Computed values

| Crystal | Method | Remark | Result |
|---|---|---|---|
| melt-quenched amorphous 67.4HfO₂–27.4SiO₂–5.3Al₂O₃ (mol%) | r2SCAN+rVV10 | a learned potential made the glass | density 7.045 g/cm³; Young's modulus 125 GPa; mean coordination of the cations 5.56; mean bond length 1.988 Å; formation energy -3.46 eV/atom |
| melt-quenched amorphous 24.2Y₂O₃–38.5HfO₂–37.3ZrO₂ (mol%) | DFT (r2SCAN) | a learned potential made the glass | static dielectric constant 22.2 |
| melt-quenched amorphous 66HfO₂–34ZrO₂ (mol%) | r2SCAN+rVV10 | a learned potential made the glass | density 8.012 g/cm³; Young's modulus 139 GPa; mean coordination of the cations 6.36; mean bond length 2.109 Å; formation energy -3.69 eV/atom |
| melt-quenched amorphous 47.8HfO₂–43.5ZrO₂–8.7Y₂O₃ (mol%) | r2SCAN+rVV10 | a learned potential made the glass | density 7.243 g/cm³; Young's modulus 147 GPa; mean coordination of the cations 6.51; mean bond length 2.151 Å; formation energy -3.73 eV/atom |
| melt-quenched amorphous 69.3ZrO₂–13.6La₂O₃–17SiO₂ (mol%) | r2SCAN with HSE06's shift | a learned potential made the glass | computed Tauc gap 5.36 eV; refractive index at 633 nm 2.030 |
| melt-quenched amorphous 43.9In₂O₃–34.5ZnO–21.6WO₃ (mol%) | r2SCAN with HSE06's shift | a learned potential made the glass | computed Tauc gap 2.96 eV; refractive index at 633 nm 2.122 |
| melt-quenched amorphous 82.4SiO₂–8.8B₂O₃–8.8Y₂O₃ (mol%) | r2SCAN+rVV10 | a learned potential made the glass | density 2.691 g/cm³; Young's modulus 62.1 GPa; mean coordination of the cations 4.14; mean bond length 1.738 Å; formation energy -3.03 eV/atom |
| amorphous Ge33As12Se55 | DFT (r2SCAN) | a learned potential made the glass | static dielectric constant 12.6 |
| amorphous Ge16Te42Se29S13 | r2SCAN+rVV10 | a learned potential made the glass | density 4.699 g/cm³; Young's modulus 18.0 GPa; mean coordination 2.38; mean bond length 2.510 Å; formation energy -0.0532 eV/atom |
| amorphous Ti71La18Bi11 oxide | DFT (r2SCAN) | a learned potential made the glass | static dielectric constant 30.1 |
| melt-quenched amorphous B₅₂H₃₃Si₁₅ (density 1.622 g/cm³) | r2SCAN+rVV10 | a learned potential made the glass | Young's modulus 62.9 GPa; mean coordination 5.54; mean bond length 1.876 Å; formation energy 0.0816 eV/atom; pressure -0.36 GPa |
| amorphous Sn61Ga27Ge12 oxide | r2SCAN with HSE06's shift | a learned potential made the glass | refractive index at 633 nm 2.025 |
| amorphous Sn42In27Al25Ga6 oxide | r2SCAN with HSE06's shift | a learned potential made the glass | refractive index at 633 nm 1.987 |
| melt-quenched amorphous 22.7In₂O₃–40.5SnO₂–36.8SiO₂ (mol%) | r2SCAN with HSE06's shift | a learned potential made the glass | refractive index at 633 nm 1.905 |
| melt-quenched amorphous 72.6TiO₂–19.7La₂O₃–7.6Al₂O₃ (mol%) | r2SCAN+rVV10 | a learned potential made the glass | density 4.750 g/cm³; Young's modulus 103 GPa; mean coordination of the cations 6.08; mean bond length 2.159 Å; formation energy -3.50 eV/atom |
| melt-quenched amorphous 37.9La₂O₃–57.1ZrO₂–5Ta₂O₅ (mol%) | r2SCAN+rVV10 | a learned potential made the glass | density 6.090 g/cm³; Young's modulus 101 GPa; mean coordination of the cations 6.55; mean bond length 2.318 Å; formation energy -3.69 eV/atom |
| amorphous Ge13Se75S12 | r2SCAN+rVV10 | a learned potential made the glass | density 3.982 g/cm³; Young's modulus 12.4 GPa; mean coordination 2.26; mean bond length 2.340 Å; formation energy -0.0341 eV/atom |
| amorphous Ge8Se72Te20 | r2SCAN+rVV10 | a learned potential made the glass | density 4.620 g/cm³; Young's modulus 14.5 GPa; mean coordination 2.24; mean bond length 2.471 Å; formation energy 0.0277 eV/atom |
| melt-quenched amorphous As₂₁Ge₂₀Ga₁₄Se₄₅ | r2SCAN+rVV10 | a learned potential made the glass | density 4.700 g/cm³; Young's modulus 29.3 GPa; mean coordination 3.02; mean bond length 2.455 Å; formation energy -0.233 eV/atom |
| amorphous Hf55Si36La9 oxide | DFT (r2SCAN) | a learned potential made the glass | static dielectric constant 12.3 |
| melt-quenched amorphous Si₀.₆₁Y₀.₃₉O₁.₀₇₈N₀.₄₈₄ | r2SCAN+rVV10 | a learned potential made the glass | density 3.784 g/cm³; Young's modulus 114 GPa; mean coordination of the cations 4.91; mean bond length 2.012 Å; formation energy -2.70 eV/atom |
| melt-quenched amorphous 62.7HfO₂–30.7La₂O₃–6.5ZrO₂ (mol%) | DFT (r2SCAN) | a learned potential made the glass | static dielectric constant 22.4 |
| melt-quenched amorphous 61.1SiO₂–25.7La₂O₃–13.2Al₂O₃ (mol%) | hybrid DFT (HSE06) | a learned potential made the glass | computed gap with tail states 5.62 eV |
| melt-quenched amorphous 51.9HfO₂–32.8ZrO₂–5.8Al₂O₃–9.5SiO₂ (mol%) | DFT (r2SCAN) | a learned potential made the glass | static dielectric constant 19.5 |
| amorphous Si88N12 at 2.376 g/cm³ | DFT (r2SCAN) | a learned potential made the glass | static dielectric constant 19.4 |
| melt-quenched amorphous 39.8Al₂O₃–42.1GeO₂–10.5Na₂O–7.5TiO₂ (mol%) | r2SCAN with HSE06's shift | a learned potential made the glass | computed Tauc gap 4.72 eV; refractive index at 633 nm 1.708 |
| melt-quenched amorphous Si₃₂Ge₁₃Te₅₅ | r2SCAN+rVV10 | a learned potential made the glass | density 4.531 g/cm³; Young's modulus 25.8 GPa; mean coordination 2.88; mean bond length 2.538 Å; formation energy 0.0438 eV/atom |
| melt-quenched amorphous Al₀.₆₄Y₀.₁₉La₀.₁₇O₀.₆N₀.₆ | r2SCAN with HSE06's shift | a learned potential made the glass | computed Tauc gap 3.85 eV; refractive index at 633 nm 2.086 |
| amorphous Zn53Sn47 oxide | r2SCAN with HSE06's shift | a learned potential made the glass | refractive index at 633 nm 2.074 |
| amorphous Hf72Al28 oxynitride with 50% N | r2SCAN with HSE06's shift | a learned potential made the glass | computed Tauc gap 3.56 eV; refractive index at 633 nm 2.346 |
| amorphous Si94Ti6 oxynitride with 9% N | DFT (r2SCAN) | a learned potential made the glass | formation energy -2.711 eV/atom |
| melt-quenched amorphous 18.5In₂O₃–35.8HfO₂–31.8SnO₂–13.9Al₂O₃ (mol%) | DFT (r2SCAN) | a learned potential made the glass | static dielectric constant 14.3 |